First-principles data

When (Sc, Ta) co-doped SrTiO3 perovskite (1 Sc and 1 Ta on Ti sites per 4 f.u.) (most stable configuration found, fully relaxed cell, P1 symmetry) is calculated with r2SCAN+rVV10 (remark: not checked against measurements; its symmetry isn't settled), the mean distance between tantalum and its coordinating neighbours is 1.977 Å, the shortest Ta–ligand distance is 1.959 Å, the Ta-site ECoN is 6, the max. Ta displacement from ideal site is 0.02 Å and the max. O displacement from ideal site is 0.44 Å.

We ran r2SCAN+rVV10 on Ruddlesden-Popper Sr3Ti2O7 with 1 K_Sr + 1 Ta_Ti in a supercell of 2 formula units (lowest arrangement found, stress-free, space group Amm2) (remark: not checked against measurements) and found that its mean distance between tantalum and its coordinating neighbours is 1.974 Å, its shortest Ta–ligand distance is 1.956 Å, its Ta-site ECoN is 6, its max. Ta displacement from ideal site is 0.06 Å and its max. O displacement from ideal site is 0.05 Å.